Simulation summary

At the ωB97M-V/C-PCM//B3LYP-D4 level, the cleavage of the Ti–O bond of the titanium silicate cluster model TiF3-OSi(OH)3 by HF2⁻ in water (pathway with the entering group first bound to the metal, at 1 M etchant with 3 more explicit waters) (remark: this method missed its lab check; the metal has fewer neighbors than in many solids, so may react far more easily than its film; the metal may hold too few waters; ωB97M-V's barriers on metals are below measured ones; forms with a further bridge, which can be much lower, were left out) shows a Gibbs free energy barrier at 25 °C (largest rise from the reactants or any preceding minimum) of 40.7 kJ/mol and a base-10 logarithm of the per-bond Eyring rate in s⁻¹ at 25 °C and an etchant concentration of 1 mol L⁻¹ of 5.7.

According to r²SCAN-D4/SMD//B3LYP-D4, the aqueous cleavage of the Sc-O bond of Sc(OH)2(H2O)-OSi(OH)3 (a cluster model of a silicate of Sc) by OH⁻ (3 further explicit waters, etchant at 1 mol/L, hydrolysis) (remark: this method missed its lab check; the metal has fewer neighbors than in many solids, so may react far more easily than its film; the metal may hold too few waters; ωB97M-V's barriers on metals are below measured ones; forms with a further bridge, which can be much lower, were left out) has a Gibbs free energy barrier at 25 °C (largest rise from the reactants or any preceding minimum) of 36.9 kJ/mol and a base-10 logarithm of the per-bond Eyring rate in s⁻¹ at 25 °C and an etchant concentration of 1 mol L⁻¹ of 6.3.

According to ωB97M-V/SMD//B3LYP-D4, the aqueous cleavage of the Si-H bond of Si-H on the dimer of a nine-atom cage cut from Si(100) and capped with H (a cluster model of silicon) by NH2O⁻ (extra explicit waters: 3, etchant: 1 M, mechanism: associative, path: alternative to the lowest found) (remark: this method missed its lab check) has a Gibbs free energy barrier at 25 °C (largest rise from the reactants or any preceding minimum) of 77.4 kJ/mol.

According to DLPNO-CCSD(T)/CBS//B3LYP-D4 plus ωB97M-V/SMD solvation, the aqueous cleavage of the Si-B bond of SiH2(OH)-BH3⁻ (a cluster model of boron-doped silicon) by HF2⁻ with NH4⁺ (microsolvated by 3 additional H2O, c(preassociated etchant) = 1 mol/L, direct path without an adduct) (remark: this method missed its lab check) has a Gibbs free energy barrier at 25 °C (largest rise from the reactants or any preceding minimum) of 96.1 kJ/mol and a log10 k (Eyring, per bond, k in s⁻¹, 25 °C, 1 M preassociated etchant) of -4.0.